First-principles data

## amorphous Ga-Zn oxide (Ga:Zn = 5:1), Ga atom (bonded to 4 O; to 5 O without the defect; 3.37 Å from the defect) at an O vacancy with one H 2.9 Å away (charge -1; as H on metal; the missing O was bonded to 3 Ga; the metals nearest to the vacant site are Ga at 1.6 Å, Ga at 1.6 Å, Ga at 2.1 Å, Ga at 3.4 Å and Ga at 3.4 Å)
r2SCAN results
remark: not checked against measurements; a learned potential made the glass; metals trap two of the electrons; without the cell's charged background, about 0.2 eV higher per unit of positive charge; with the core hole its sign may differ
initial-state ΔBE(Ga 1s) vs. the Ga mean in the defect-free film: 0.16 eV
initial-state chemical shift of the Ga 1s XPS binding energy from the same atom's defect-free value: 0.10 eV

## amorphous oxide with a metal composition of In:Ga:Zn = 3:1:1, Ga atom (with a share of the trapped electrons; neighbours O at 1.90, 1.99, 2.02 and 2.04 Å; nearest metal In at 2.85 Å; 1.82 Å from the defect) at an O vacancy (charge 0; the missing O was bonded to 1 In and 2 Ga; nearest metals In at 1.4 Å, Ga at 1.8 Å, Ga at 2.3 Å, In at 3.5 Å and In at 3.5 Å)
r2SCAN results
remark: not checked against measurements; a learned potential made the glass; it may ionize in a larger cell; with the core hole its sign may differ
initial-state ΔBE(Ga 1s) vs. the Ga mean in the defect-free film: 0.17 eV
initial-state chemical shift of the Ga 1s XPS binding energy from the same atom's defect-free value: 0.44 eV